DFT results

| crystal | space group | functional | mean surface energy of the equilibrium morphology [J/m²] | Wulff shape flatness | elongation of the Wulff polyhedron | sphericity of the equilibrium crystal shape | ΔE$_{f}$ (5 nm particle) [eV atom⁻¹] |
|---|---|---|---|---|---|---|---|
| Zn$_{2}$Zr$_{4}$O | #227 | DFT (r2SCAN) | 1.83 | 1 | 1 | 0.98 | -0.814 |